DFT results

Calculations on CaCdZn2S4 [Amm2, #38] (-1.5% uniaxial strain along [100]) with TASK yield a calculated band gap of 3.23 eV.
Calculations on GaAl5 [P-3m1, #164] with HSE12 yield a calculated band gap of 0.00 eV.
Calculations on ZrTa2Nb2 [C2/m, #12] with HSE yield a calculated band gap of 0.00 eV.
Calculations on Sc6IrRu3Tl2 [I4mm, #107] with SG4 yield a calculated band gap of 0.00 eV.